amorphous InGaZnO4 with 6.9 OH per nm², band of the symmetric N-C stretch of CH2 bonded to C and N (mixed with the N-Si stretch of SiH2 bonded to N and O; rock of CH3 bonded to C; the lower in wavenumber of 2 such; one mode per cell) at the reacting site before the step O-H* + O-SiH2(NEt2)* → (O)2SiH2* + HNEt2 (earlier: SiH2(NEt2)2 binds at O-H and loses NEt2 as HNEt2), 1.2 nm² cell by rev-vdW-DF2 (remark: not checked against measurements; one small patch, and a learned potential made the glass) -> out-of-plane IR intensity per cell 0.3 km/mol